DFT results

Calculations on the reaction [C4H9O3P]H* + Hf(NMe2)4 → [C4H9O3P]Hf(NMe2)3* + HNMe2 (Hf(NMe2)4 = tetrakis(dimethylamido)hafnium) at a full inhibitor layer of butylphosphonic acid (bound by BuPO3H2 + OH* → PC4H10O3* + H2O; 3.3 per nm²), less one molecule per cell, on amorphous HfO2 surface with an OH density of 6.7 nm⁻² (A = 1.19 nm² per cell) with rev-vdW-DF2//r²SCAN+rVV10 (remark: not checked against measurements; one patch of a glass that a learned potential made) yield an E(adsorbed products) − E(separated reactants) of -1.68 eV and an E(separated products) − E(separated reactants) of -0.87 eV.